Crystal & Symmetry & System & Functional & Result \\
\hline
Ga$_{3}$AlP$_{2}$Sb$_{2}$ & R3m & uniaxial [11$\bar{2}$0] strain of +2.4%, laterally clamped & r2SCAN+rVV10 & energy relative to the unstrained cell 4.801 meV/atom; uniaxial stress, positive in tension 2.672 GPa \\
AgIn$_{3}$Sb$_{2}$Te$_{2}$ & P$\bar{4}$m2 & (001) in-plane biaxial strain of +2% & DFT-PBEsol & energy relative to the unstrained cell 3.796 meV/atom; mean in-plane stress, positive in tension 0.871 GPa \\
GaAl$_{2}$PAs$_{2}$ & P3m1 & +2.4% biaxial strain in (0001), no Poisson relaxation & PET-OMat-S (machine-learned potential) & energy relative to the unstrained cell 13.24 meV/atom; mean in-plane stress, positive in tension 3.719 GPa \\
chalcopyrite GaAlN$_{2}$ & - & (001) in-plane biaxial strain of -1.5% & PET-OMat-S (machine-learned potential) & energy relative to the unstrained cell 4.528 meV/atom; mean in-plane stress, positive in tension -4.402 GPa \\
Al$_{5}$Sb$_{3}$As$_{2}$ & Cm & (001) in-plane biaxial strain of +2.25% & DFT-r2SCAN & energy relative to the unstrained cell 9.301 meV/atom; mean in-plane stress, positive in tension 2.428 GPa \\
ZnHgTe$_{2}$ & P3m1 & (11$\bar{2}$0) in-plane biaxial strain of +1.5% & WC & energy relative to the unstrained cell 3.278 meV/atom; mean in-plane stress, positive in tension 1.037 GPa \\
Fr2RbH3 & I4/mmm & -2% biaxial strain in the (100) plane & PET-MAD-S 1.6 (machine-learned potential) & energy relative to the unstrained cell 2.116 meV/atom; mean in-plane stress, positive in tension -0.550 GPa \\
Ta2AlCo5 & C222 & +1.2% uniaxial strain along [100] & EAM (force field) & energy relative to the unstrained cell 1.184 meV/atom; uniaxial stress, positive in tension 2.386 GPa \\
Mg$_{6}$TiO$_{8}$ & Fm$\bar{3}$m & uniaxial strain ∥ [001]: -0.75% & DFT-PBEsol & energy relative to the unstrained cell 0.431 meV/atom; uniaxial stress, positive in tension -1.614 GPa \\
SrCuSeF & P4/nmm & uniaxial [110] strain of +2%, laterally clamped & PET-OMAD-S (machine-learned potential) & energy relative to the unstrained cell 2.100 meV/atom; uniaxial stress, positive in tension 1.860 GPa \\
HfSnS4 & P-3m1 & +1.5% biaxial strain in the (0001) plane, other dimensions held & DFT (LDA) & energy relative to the unstrained cell 4.809 meV/atom; mean in-plane stress, positive in tension 2.481 GPa \\
Ga3AlPAs3 & P3m1 & -2% biaxial strain in the (0001) plane & DFT-r2SCAN & energy relative to the unstrained cell 10.61 meV/atom; mean in-plane stress, positive in tension -3.970 GPa \\
ScAlN$_{2}$ & R$\bar{3}$m & applied [1$\bar{1}$00]–[11$\bar{2}$0] shear of +4.5% & DFT-r2SCAN & energy relative to the unstrained cell 11.10 meV/atom; shear stress 8.017 GPa \\
YScAl$_{2}$N$_{4}$ & P2/m & (001) in-plane biaxial strain of +3.6% & DFT-PBEsol & energy relative to the unstrained cell 39.57 meV/atom; mean in-plane stress, positive in tension 15.90 GPa \\
CaSbO$_{2}$Cl & P2$_{1}$/m & (001) in-plane biaxial strain of +2% & DFT-r2SCAN & energy relative to the unstrained cell 4.205 meV/atom; mean in-plane stress, positive in tension 1.728 GPa \\
ilmenite-type ZnTiO$_{3}$ & - & uniaxial strain ∥ [0001]: +2.25% & DFT-PBEsol & energy relative to the unstrained cell 3.311 meV/atom; uniaxial stress, positive in tension 4.626 GPa \\